ωB97M-V with measured sublimation enthalpies predicts that the reaction Ru(PhEt)(chd)(g) + 5/2 CH3OH(g) → Ru(s) + 7 C2H4(g) + 5/2 CO(g) (PhEt: ethylbenzene, chd: 1,3-cyclohexadiene) (remark: this method missed its lab check) has a ΔH_298K for the reaction of 3.81 eV.